{"compound": "Ru₅Ir₄", "space_group": "I4/mmm, #139", "method": "r2SCAN, with independent particles", "film's extinction coefficient k at 365 nm": 4.41, "film's refractive index n at 365 nm": 2.10}
{"compound": "Ba3Ga3TaSi2O14", "space_group": "P321", "system": "(10-10) surface", "method": "r2SCAN meta-GGA", "surface energy [J/m2]": 1.06}